Simulation summary

PBEsol+D3(BJ) run on NaGaSi2O6 (C2/c), Sb substituting for Si, 25% Sb finished: total spin magnetic moment of the cell = 0.944 μ_B, maximum local spin moment = 0.188 μ_B
GGA-PBE run on fergusonite lanthanum niobate (#15), barium substitutional on lanthanum, substitution level 1/4 finished: total spin magnetic moment of the cell = 0.999 μ_B, maximum local spin moment = 0.078 μ_B
PBE+U run on Cs2MnF6 (Fm-3m), neutral F vacancy, 36-atom cell finished: total spin magnetic moment of the cell = 13 μ_B, maximum local spin moment = 3.699 μ_B
GGA-PBE run on ordered Ge1.5Si1.5N4 (#146), neutral nitrogen vacancy defect (next to 1 Ge and 2 Si), supercell size: 28 atoms finished: total spin magnetic moment of the cell = 0.999 μ_B, maximum local spin moment = 0.192 μ_B
GGA-PBE run on Mo1 N2 Ti1 (#156), neutral nitrogen vacancy defect (site 2 of 4), supercell size: 32 atoms (remark: doubtful) finished: total spin magnetic moment of the cell = 2.324 μ_B
LDA+U run on Mo1 Na2 O6 Ti1 (#146), bismuth substitutional on titanium, substitution level 1/4 (remark: doubtful: the run may have ended in a false, metastable or unconverged electronic or spin state) finished: total spin magnetic moment of the cell = 0.000 μ_B, maximum local spin moment = 0.000 μ_B
rev-vdW-DF2 run on Mo1 S1 Se1 (#187), iron substitutional on molybdenum (next to 6 Se), substitution level 1/8 finished: total spin magnetic moment of the cell = 2.003 μ_B, maximum local spin moment = 1.773 μ_B
rev-vdW-DF2 run on ordered MoS1.5Te0.5 (#156), neutral sulfur vacancy defect (site 3 of 3), supercell size: 24 atoms (remark: doubtful) finished: total spin magnetic moment of the cell = 0.117 μ_B, maximum local spin moment = 0.035 μ_B
LDA+U run on Cu2O (cuprous oxide) (#224), neutral fluorine interstitial, supercell size: 24 atoms (remark: doubtful) finished: total spin magnetic moment of the cell = 0.967 μ_B
PBE+D3(BJ) run on Mo2 S1 Se2 Te1 (#156), antimony substitutional on tellurium (site 2 of 2), substitution level 1/6 (remark: doubtful) finished: total spin magnetic moment of the cell = 0.369 μ_B, maximum local spin moment = 0.052 μ_B
GGA-PBEsol run on Hf2 N2 S1 (#164), vanadium substitutional on hafnium, substitution level 1/12 (remark: doubtful: the moment doesn't fit the electron count, so bands are partly filled on this k-mesh) finished: total spin magnetic moment of the cell = 0.754 μ_B, maximum local spin moment = 0.685 μ_B
revPBE run on 1T-hafnium disulfide (#164), antimony substitutional on hafnium, +3% (0001) epitaxial strain, dopant fraction 1/9 (remark: doubtful: the moment doesn't fit the electron count, so bands are partly filled on this k-mesh) finished: total spin magnetic moment of the cell = 0.691 μ_B, maximum local spin moment = 0.091 μ_B
r²SCAN run on stishovite (SiO2) (P42/mnm), P substituting for O, under +1% of biaxial strain in the (001) plane, 1 in 16 finished: total spin magnetic moment of the cell = 1 μ_B, maximum local spin moment = 0.310 μ_B
DFT-LDA run on CuAu-ordered Ga2AsSb (P-4m2), neutral Ga-on-Sb antisite, under +2.4% of biaxial strain in the (001) plane, 32-atom cell (remark: doubtful) finished: total spin magnetic moment of the cell = 0.221 μ_B, maximum local spin moment = 0.021 μ_B
PBE+D3(BJ) run on wurtzite GaN (P63mc), neutral F interstitial, 36-atom cell (remark: doubtful) finished: total spin magnetic moment of the cell = 0.000 μ_B, maximum local spin moment = 0.000 μ_B
GGA-PBE run on Cr1 O2 Sr1 (#123), antimony substitutional on chromium, substitution level 1/8 finished: total spin magnetic moment of the cell = 3 μ_B, maximum local spin moment = 2.955 μ_B
GGA-PBEsol run on cubic perovskite rubidium magnesium fluoride, strontium substitutional on rubidium, dopant: Sr, 12.5% (remark: doubtful) finished: total spin magnetic moment of the cell = 0.330 μ_B, maximum local spin moment = 0.004 μ_B
MS2 run on calcite (calcium carbonate), neutral lithium interstitial, supercell size: 40 atoms finished: total spin magnetic moment of the cell = 1 μ_B, maximum local spin moment = 0.303 μ_B
r²SCAN run on ordered Mg0.5Cd0.5Te (#156), neutral cadmium vacancy defect, supercell size: 36 atoms (remark: doubtful: the moment doesn't fit the electron count, so bands are partly filled on this k-mesh) finished: total spin magnetic moment of the cell = 1.63 μ_B, maximum local spin moment = 0.181 μ_B
optB88-vdW run on Ga7 Te10 (#155), neutral gallium vacancy defect (site 1 of 3), supercell size: 34 atoms (remark: doubtful: the moment doesn't fit the electron count, so bands are partly filled on this k-mesh) finished: total spin magnetic moment of the cell = 0.900 μ_B, maximum local spin moment = 0.097 μ_B
GGA-PBEsol run on ordered Ga0.5Al0.5N (#156), lead substitutional on gallium (site 1 of 2), substitution level 1/8 (remark: doubtful: the moment doesn't fit the electron count, so bands are partly filled on this k-mesh) finished: total spin magnetic moment of the cell = 0.875 μ_B, maximum local spin moment = 0.300 μ_B
PBE+D3(BJ) run on Ga3 In1 S2 Se2 (#156), lead substitutional on gallium (next to 1 In and 3 Se), substitution level 1/12 (remark: doubtful: the moment doesn't fit the electron count, so bands are partly filled on this k-mesh) finished: total spin magnetic moment of the cell = 0.728 μ_B, maximum local spin moment = 0.067 μ_B
PBEsol+D3 run on willemite-II silicon nitride, neutral nitrogen vacancy defect, supercell size: 28 atoms finished: total spin magnetic moment of the cell = 1 μ_B, maximum local spin moment = 0.202 μ_B
r2SCAN+D3(BJ) run on Hf1 S3 Se1 Sn1 (#156), bromine substitutional on sulfur (site 2 of 3), substitution level 1/12 (remark: doubtful: the moment doesn't fit the electron count, so bands are partly filled on this k-mesh) finished: total spin magnetic moment of the cell = 0.540 μ_B, maximum local spin moment = 0.097 μ_B
PBE+D3(BJ) run on ordered Ga0.75Al0.25N (#215), neutral gallium vacancy defect, supercell size: 32 atoms finished: total spin magnetic moment of the cell = 3 μ_B, maximum local spin moment = 0.694 μ_B
PBEsol+U run on TiO2 (P6222), N substituting for O, 16.7% N finished: total spin magnetic moment of the cell = 1 μ_B, maximum local spin moment = 0.537 μ_B
r²SCAN run on ScIn2AlO6 (R3), neutral In vacancy (site 2 of 2), 40-atom cell finished: total spin magnetic moment of the cell = 3 μ_B, maximum local spin moment = 0.479 μ_B
optB88-vdW run on calcite-type cobalt carbonate, boron substitutional on carbon, dopant: B, 12.5% (remark: not the ground state) finished: total spin magnetic moment of the cell = 24.96 μ_B, maximum local spin moment = 2.665 μ_B
GGA-PBEsol run on Ga3 O7 P1 (#160), nitrogen substitutional on oxygen (1-fold site), substitution level 1/21 finished: total spin magnetic moment of the cell = 1 μ_B, maximum local spin moment = 0.323 μ_B
GGA-PBEsol run on Nb1 O5 Ta1 (#6), nitrogen substitutional on oxygen (next to 2 Ta), substitution level 1/20 finished: total spin magnetic moment of the cell = 1 μ_B, maximum local spin moment = 0.557 μ_B
r2SCAN+D3(BJ) run on Al1 As4 Ga2 In1 (#160), ruthenium substitutional on gallium (site 1 of 4), substitution level 1/12 finished: total spin magnetic moment of the cell = 1 μ_B, maximum local spin moment = 0.548 μ_B
WC run on Al6 C3 N2 (#166), chlorine substitutional on nitrogen, substitution level 1/6 (remark: doubtful: the moment doesn't fit the electron count, so bands are partly filled on this k-mesh) finished: total spin magnetic moment of the cell = 0.998 μ_B, maximum local spin moment = 0.032 μ_B